HSE06-D3(BJ)//r²SCAN+rVV10 run on Si0.5Ge0.5(100)-(2×1), with one H on each dimer atom, etch step (*Si)2GeF2 + HF(g) + H2O(g) → (*Si)GeF3 + *SiH + H2O(g) (HF breaking the Ge-Si back bond, with H2O as the proton's relay; once the site has reacted with 1 HF), at a site where one Ge atom starts bonded to F at 1.74, F at 1.76, Si at 2.39, Si at 2.39 Å, 1.22 nm² cell (remark: r2SCAN+rVV10 missed its lab check on barriers; a lower path may exist; one random arrangement of the alloy) finished: barrier height measured from the adsorbed state = 2.07 eV, transition-state energy vs. reactants at infinite separation = 1.19 eV, energy barrier of the back reaction from the adsorbed products = 1.37 eV
r²SCAN+rVV10 on rev-vdW-DF2 geometries run on pristine m-WO3(001), ordered monolayer of the thiol C18H38S (R-SH → RS* + H*, R = octadecyl, H* on a surface anion), 1.84 molecules per square nanometre, with 1 in the computational cell (remark: this kind of calculation missed its lab check; such changes were mostly too negative; protons moved, so the layer isn't quite the equation's product) finished: coating-induced work function change Δφ from the vacuum level shift under flat-band conditions = -1.21 eV
r²SCAN-D4/SMD//B3LYP-D4 run on splitting of the Si–Si bond of the SiGe model cluster SiH(GeH3)(SiH3)-SiH3 with water as both reactant and solvent, 3 additional explicit water molecules, pure water, direct pathway without an adduct (remark: this method missed its lab check; the change with temperature is unreliable) finished: log10 of the per-bond transition state theory rate in s⁻¹ at 80 °C in pure H2O = -8.8, log10 of the per-bond transition state theory rate in s⁻¹ at 160 °C in pure H2O = -6.3
harmonic transition-state theory on rev-vdW-DF2 run on OBO* → BO* + O* on Ru(10-15) (remark: this method missed its lab check on barriers) finished: decadic logarithm of the forward rate coefficient in s⁻¹ at 200 °C = 1.5, decadic logarithm of the forward rate coefficient in s⁻¹ at 300 °C = 3.5, decadic logarithm of the forward rate coefficient in s⁻¹ at 400 °C = 4.9, log10(k_rev/s⁻¹) at 300 °C, per site at unit coverages = 1.5
transition-state theory on HSE06-D3(BJ)//r²SCAN+rVV10 run on clean amorphous HfO2, MoCl5 adsorbed on a full inhibitor layer of aniline (bound by aniline → C6H6N* + H*; 1.7 per nm²), cell footprint 1.19 nm² (remark: not checked against measurements; one patch of a glass that a learned potential made; with estimated vibrations) finished: k_B T² d ln k_des/dT for molecular desorption at 400 °C = 2.71 eV, log10 of the rate constant for non-dissociative desorption in s⁻¹ at 250 °C = -7.3, log10 of the rate constant for non-dissociative desorption in s⁻¹ at 400 °C = -1.4, log10 of the rate constant for non-dissociative desorption in s⁻¹ at 550 °C = 2.3
transition-state theory on HSE06-D3(BJ)//r²SCAN+rVV10 run on methylated amorphous SiO2 with 2.8 × 10¹⁴ Si-CH3/cm² and 1.4 × 10¹⁴ OH/cm² (SiOCH model), reaction C-H* + RuO4 → C-(RuO4·H)* at a full inhibitor layer of butanoic acid (bound by nPrCOOH + OH* → C4H7O2* + H2O; 0.7 per nm²), A = 1.45 nm², P = 10 Pa (remark: not checked against measurements; one patch of a glass that a learned potential made; the slab may have a lower form; with estimated vibrations) finished: base-10 logarithm of the per-site net rate in s⁻¹ at 150 °C, assuming no competing reactions = -7.6, base-10 logarithm of the per-site net rate in s⁻¹ at 250 °C, assuming no competing reactions = -6.1, base-10 logarithm of the per-site net rate in s⁻¹ at 350 °C, assuming no competing reactions = -5.1
ωB97M-V//ωB97X-D3(BJ) run on reaction CH2F2(g) → CHF2(g) + H(g) (remark: not checked against measurements) finished: bond dissociation energy at 0 K = 4.29 eV
HSE06 run on N-for-O substitution in amorphous In-Zn oxide with 5 In to every 1 Zn, on a threefold-coordinated O site with Zn (1.86, 1.98 Å) and In (2.04 Å) neighbors in the pristine host (remark: a learned potential made the glass; not checked against measurements, and a related check on crystals missed; a single hole may be bound too weakly; one site in one model) finished: effective electron–electron correlation energy U = 0.76 eV
r²SCAN run on wz-GaN:Ca,Ti with 8.33% Ca and 8.33% Ti as percentages of all cation sites, (0001) film, biaxial strain ε = -2%, one quasi-random cation arrangement in a Ga40Ca4Ti4N48 cell (remark: not checked against measurements) finished: static relative permittivity ε_r normal to c at constant strain = 10.27, c-axis static dielectric constant, strain-clamped = 12.99
ωB97M-V//ωB97X-D3(BJ) run on gas-phase dissociative electron attachment e⁻ + Mo(MeCp)(CO) → Mo(CO)⁻ + MeCp (remark: not checked against measurements; a ground state's spin is unsure; spin-contaminated) finished: thermodynamic energy threshold E_thr at 0 K = 3.22 eV
r²SCAN+rVV10 run on Pca2₁ Hf0.5Zr0.5O2 with Gd on 3.12% and Ta on 3.12% of the cation sites, zero pressure, one Hf15Zr15GdTaO64 SQS finished: volume per cation site = 33.64 Å³, average polar distortion amplitude per anion, measured from the fluorite positions = 0.287 angstrom
r²SCAN run on hexagonal lanthana (P-3m1), K_i center, in the lowest-energy configuration along its migration path (remark: not checked against measurements) finished: min eig(P_ij), elastic dipole tensor, q = +1, E_F − E_VBM = 0 (positive for expansion) = 8.0 eV, second-largest principal value of the elastic dipole tensor P_ij at q = +1 with the Fermi level at the valence band edge (positive sign for expansion) = 12.7 eV, largest principal value of the elastic dipole tensor in charge state +1 with the Fermi level at the VBM (positive for lattice expansion) = 12.7 eV
r²SCAN+rVV10 run on wurtzite GaN with Mg on 8.33% of the cation sites and O on 8.33% of the anion sites, zero pressure, one Ga44Mg4N44O4 SQS finished: mass per unit volume = 5.836 g cm⁻³, effective polar phonon frequency normal to the c axis = 544 cm^-1, effective polar phonon frequency along c = 511 cm^-1
ωB97M-V//PBE0-D3(BJ) run on gaseous AlMe2 finished: ground-state 2S+1 = 2
RPBE-D3//r²SCAN+rVV10 run on ZrCp(NMe2)3 adsorbed on amorphous InGaZnO4 with 6.9 OH per nm², coverage 0.86 per nm², reacted: ZrC11H24N3 (with H from the surface, on Ga and O) (remark: not checked against measurements; one small patch, and a learned potential made the glass; the surface is metastable, as it has a lower form; other products may be lower) finished: energy change on reactive adsorption of the gas-phase molecule (negative if exothermic) = -2.25 eV
r²SCAN+rVV10 run on O3 on the fluorinated rutile SnO2(110) surface carrying 4.7 terminal and 4.7 bridging F atoms per nm², adsorbed without dissociation, 0.78/nm² finished: shortest non-bonded adsorbate O to surface Sn distance = 3.29 angstrom, largest Δr(O–O) upon adsorption = 0.002 angstrom